Simulation summary

K$_2$CaMnI$_6$ [R-3] / r2SCAN+U+rVV10 / electron effective mass: 6.20 mₑ
Ti2I3Cl3 [Amm2, no. 38] / r2SCAN+U+rVV10 / electron effective mass: 6.20 mₑ
MgZnO2 [I-42d] / DFT (r2SCAN) / electron effective mass: 0.31 mₑ
MgCd$_2$I$_6$ [C2/m] / r2SCAN+rVV10 / electron effective mass: 0.61 mₑ